Calculated properties

Crystal & System & Theory & Height gained by the bromine atom after 14.8 fs [Å] & Height gained by the bromine atom after 28.3 fs [Å] & Height gained by the bromine atom after 44.8 fs [Å] & Height gained by the bromine atom after 62.8 fs [Å] & Height gained by the bromine atom after 83.8 fs [Å] & Height gained by the bromine atom after 106.3 fs [Å] \\
\hline
HfO2(-111) in its monoclinic phase, terminated by 2.3 terminal and 2.3 bridging OH per square nanometre, with OH then replaced by Br at a density of 3.1 per square nanometre & recoil ejection of Br from the surface, kick along the outward normal to the Br atom, which has 2 Br-Hf bonds to the surface and lies 0.29 Å below the highest atom, 1.31 nm² cell at 0 K, one trajectory after a recoil of 6.028 eV & r2SCAN molecular dynamics & 0.55 & 1.01 & 1.52 & 2.01 & 2.52 & 3.01 \\